First-principles data

Calculations on a (10-10) slab of cadmium carbodiimide [R-3m] (5.1 Å thick film) with HSE (remark: doubtful: it includes the strain energy of another functional's geometry) yield a surface energy σ of 0.95 J m⁻².